{"formula": "ordered Cd0.5Zn0.5Se0.875Te0.125", "sg": "Pmm2, no. 25", "case": "sheared by +3% between the [001] and [100] axes", "xc": "GGA-PBEsol", "me* [mₑ]": 0.06}
{"formula": "LuSc2InN4", "sg": "P2/m, no. 10", "xc": "GGA-PBEsol", "me* [mₑ]": 0.23}
{"formula": "C2F6Hg2O6S2", "sg": "P-1", "case": "at 1.5 GPa", "xc": "rVV10", "remark": "doubtful", "me* [mₑ]": 5.89}
{"formula": "C10H24Cu2N4O8", "sg": "P-1, no. 2", "case": "at a pressure of 2 GPa", "xc": "HSE06+D3(BJ)", "remark": "not the ground state; doubtful", "me* [mₑ]": 4.95}
{"formula": "MgLi2SiTe4", "sg": "I-42m, no. 121", "xc": "r²SCAN", "me* [mₑ]": 0.39}
{"formula": "SO2 (sulfur(IV) oxide)", "sg": "Aea2, no. 41", "xc": "r²SCAN", "me* [mₑ]": 2.98}
{"formula": "C20Cl14N4", "sg": "P-1, no. 2", "case": "at a pressure of 3 GPa", "xc": "r²SCAN+D3(BJ)-ATM", "me* [mₑ]": 1.71}
{"formula": "ordered GaCl0.5Br2.5", "sg": "Pm, no. 6", "xc": "PBEsol+D3(BJ)", "me* [mₑ]": 0.74}
{"formula": "C2CdN2", "sg": "P42/mnm, no. 136", "xc": "rVV10", "me* [mₑ]": 0.91}
{"formula": "K2CdTiO4", "sg": "I-4, no. 82", "case": "sheared by +2.25% between the [001] and [110] axes", "xc": "mBEEF", "me* [mₑ]": 0.73}
{"formula": "Mg2TiSiN4", "sg": "Pmc21, no. 26", "xc": "TM", "me* [mₑ]": 2.71}
{"formula": "NaLiZnO2", "sg": "P3m1, no. 156", "case": "under uniaxial strain of -3.6% in the [0001] direction", "xc": "LDA", "me* [mₑ]": 0.29}
{"formula": "GaBr2 (gallium(II) bromide)", "sg": "Cm, no. 8", "case": "constrained to the GaI2 lattice", "xc": "r²SCAN", "remark": "doubtful", "me* [mₑ]": 1.19}
{"formula": "rhombohedral LaGaO3", "sg": "R-3c", "case": "+3.6% shear strain between [0001] and [1-100]", "xc": "WC", "me* [mₑ]": 0.49}
{"formula": "coesite (silicon dioxide)", "xc": "r²SCAN", "me* [mₑ]": 0.47, "measured": "SiO2 (amorphous): electron mass = 0.5 m_e (film, tunnelling effective mass, thermally grown thin oxide, Fowler-Nordheim tunnelling)"}
{"formula": "CsCaSbCl6", "sg": "P312, no. 149", "xc": "HSE", "me* [mₑ]": 1.24}
{"formula": "ordered Zn2Sn0.5Ge0.5O4", "sg": "C2/m, no. 12", "xc": "r²SCAN", "me* [mₑ]": 0.25}
{"formula": "C4H16Cl6N2Pt", "sg": "Immm, no. 71", "case": "-2.4% axial strain along [100] at fixed cross-section", "xc": "r²SCAN+D3(BJ)", "remark": "doubtful", "me* [mₑ]": 1.56}
{"formula": "β-Li3N", "sg": "P63/mmc", "xc": "HSE", "me* [mₑ]": 0.35}
{"formula": "ordered K0.25Rb0.75LiTe", "sg": "I4mm, no. 107", "case": "ε_biax = -1% in the (001) plane", "xc": "N12", "me* [mₑ]": 0.23}
{"formula": "Cd5BeS3Te3", "sg": "Cm, no. 8", "case": "ε_biax = -2.4% in the (001) plane", "xc": "GGA-PBEsol", "me* [mₑ]": 0.12}
{"formula": "Sr2CaB2Se6", "sg": "C2/m", "xc": "LDA", "me* [mₑ]": 0.80}
{"formula": "NaCu3ZrSe2S2", "sg": "Cmm2, no. 35", "xc": "r²SCAN", "me* [mₑ]": 0.34}
{"formula": "C4S6", "sg": "P21/c", "xc": "rVV10", "remark": "doubtful", "me* [mₑ]": 1.67}
{"formula": "Ba3SrNb2O9", "sg": "P-3m1, no. 164", "xc": "GGA-PBEsol", "remark": "doubtful: the result may have an error that comes from the set-up or the analysis", "me* [mₑ]": 0.76}
{"formula": "BaCaNH", "sg": "P63mc", "xc": "GGA-PBEsol", "me* [mₑ]": 2.73}
{"formula": "KBaP", "sg": "F-43m, no. 216", "case": "ε_biax = -2.4% in the (110) plane", "xc": "LDA", "me* [mₑ]": 0.25}
{"formula": "AgAlSiS4", "sg": "I-4, no. 82", "xc": "GGA-PBEsol", "me* [mₑ]": 0.40}
{"formula": "Zr2Pt2GaBi", "sg": "I-42d, no. 122", "case": "ε_biax = +1% in the (110) plane", "xc": "GGA-PBEsol", "me* [mₑ]": 0.81}
{"formula": "ordered AcLu2O4I0.5Br0.5", "sg": "I4/mmm, no. 139", "xc": "GGA-PBEsol", "me* [mₑ]": 0.30}
{"formula": "ordered Cd0.2Zn0.8Se", "sg": "I-4m2, no. 119", "case": "constrained to the PbZn4Se5 lattice", "xc": "GGA-PBEsol", "me* [mₑ]": 0.07}
{"formula": "As4SnS8", "sg": "F-43m, no. 216", "case": "at a pressure of 4.5 GPa", "xc": "TASK", "remark": "doubtful", "me* [mₑ]": 0.45}